DFT results

Within r2SCAN on r2SCAN+rVV10 geometries, a free-standing (001) film of 6 cation layers cut from monoclinic (P21/c) ZrO2 (1×2 cell, bare) (remark: not checked against measurements) is found to have a surface energy per unit area (mean of both faces) of 1.5 J m⁻², a ΔE vs. bulk monoclinic (P21/c) of 420.8 meV per cation and a magnitude of the vacuum potential step across the slab of 0.00 eV.